Calculated properties

We ran HSE06 on r2SCAN geometries on an O atom (bonded to 3 In and 1 Zn; 3.36 Å from the defect) at an O vacancy holding two H (charge +2; as one H on metal and a hydroxyl; the missing O was bonded to 2 In and 2 Zn; nearest metals In at 2.0 Å, Zn at 2.2 Å, In at 2.4 Å, Zn at 2.7 Å and Zn at 3.1 Å) in amorphous mixed oxide of indium, gallium and zinc in the atomic proportions 3:1:1 (remark: such values missed their lab check; a learned potential made the glass; the sign means little, as η is near 1) and found that its quadrupole coupling C_Q of ¹⁷O is -2.32 MHz.

When the gas-phase dissociative electron attachment e⁻ + GeMe3(NH2) → GeMe2(NH2) + CH3⁻ is calculated with r2SCAN-D4//ωB97X-D3(BJ) (remark: not checked against measurements), the thermochemical threshold energy at 0 K is 3.15 eV.

When an isolated pair of neutral H and Br atoms (lowest electronic state found, relative to the separate atoms) is calculated with scalar-relativistic PBE0 (remark: not checked against measurements), the interaction energy (1.2 Å apart) is -3.039 eV.

We ran optB88-vdW//r2SCAN+rVV10 on the reaction MoO2(acac)2 → C10H13MoO6* + H* (by C-H scission; MoO2(acac)2 = bis(acetylacetonato)dioxomolybdenum) at a full inhibitor layer of acetic acid (bound by AcOH → C2H3O* + O* + ½ H2; 3.9 per nm²), less one molecule per cell, on bare Mo(110) (1.54 nm² cell) (remark: not checked against measurements; no path to this product was searched) and found that its reaction energy (from the separated reactants to the adsorbed products) is -2.94 eV.